| formula | space group | system | theory | remark | step dipole moment per repeat unit (positive when it reduces the work function) [D] |
|---|---|---|---|---|---|
| Rh | Fm-3m | ledge along [010] on the (100)-oriented surface, one atomic layer in height, derived from (301) without reconstruction, steps separated by terraces of width 5.7 Å | DFT-PBEsol | such dipoles came out smaller than the few measured ones | 0.235 |
| Ru | P63/mmc | ledge along [0001] on the (10-10)-oriented surface, one-layer step derived from non-reconstructed vicinal (2-1-10), 4.0 Å terraces capped by a narrowly spaced plane pair, energetically preferred edge termination at the PBEsol level, its lowest-coordination site being Ru with 7 nearest neighbors | RPBE on rescaled PBEsol geometries | such dipoles came out smaller than the few measured ones | 0.193 |
| AlNi | Pm-3m | ledge along [1-11] on the (110)-oriented surface, one atomic layer in height, derived from (6 5 -1) without reconstruction, steps separated by terraces of width 12.9 Å | LDA on rescaled PBEsol geometries | such dipoles came out smaller than the few measured ones | 0.188 |
| AlRu | Pm-3m | surface step running in the [011] direction on the (100) facet with aluminum termination, from the stepped (2 -1 1) surface with 4.2 Å wide terraces, stoichiometric unreconstructed steps one layer high, edge termination most favoured by PBEsol at the middle of the chemical potential range, with 6-coordinate Al as its most undercoordinated atom | r2SCAN+rVV10 on rescaled PBEsol geometries | such dipoles came out smaller than the few measured ones | -0.676 |
| Cu | Fm-3m | B-steps, running along a close-packed direction with triangular microfacets, on the (111) surface, one atomic layer in height, derived from (331) without reconstruction, steps separated by terraces of width 5.1 Å | RPBE on rescaled PBEsol geometries | such dipoles came out smaller than the few measured ones | 0.128 |
| TiN | Fm-3m | open step along [11-2] on the N-ended (111) surface, unreconstructed, one layer high, from the vicinal (375) surface with terraces 7.4 Å wide, second lowest-energy edge termination in PBEsol at midway chemical potentials, whose least coordinated atom is N with 2 neighbours, stoichiometric | RPBE on rescaled PBEsol geometries | such dipoles came out smaller than the few measured ones | 0.769 |
| CoSi2 | - | open ledge with line direction [11-2] on the (111)-oriented surface, C1 (fluorite) structure, non-reconstructed stepped (375) surface, whole Si-Co-Si sandwich outermost, one-layer steps between 9.4 Å terraces, energetically most favourable edge in PBEsol halfway between the chemical potential limits, edge coordination down to 5 at Si, surplus of 1 Si per step period over crystal and terraces | DFT-PBEsol | such dipoles came out smaller than the few measured ones | 0.282 |
| MoSi2 | - | ledge along [001] on the (110)-oriented surface, C11b structure, unreconstructed, one layer high, from the vicinal (210) surface with terraces 6.8 Å wide | RPBE on rescaled PBEsol geometries | such dipoles came out smaller than the few measured ones | -0.648 |
| Si2W | - | ledge along [3-31] on the (110)-oriented surface, C11b structure, unreconstructed, one layer high, from the vicinal (4 3 -3) surface with terraces 7.9 Å wide | r2SCAN+rVV10 on rescaled PBEsol geometries | such dipoles came out smaller than the few measured ones | -0.026 |
| Mo | Im-3m | step along [1-10] on the (110) surface, unreconstructed, one layer high, from the vicinal (3 3 -2) surface with terraces 4.7 Å wide | RPBE on rescaled PBEsol geometries | such dipoles came out smaller than the few measured ones | 0.357 |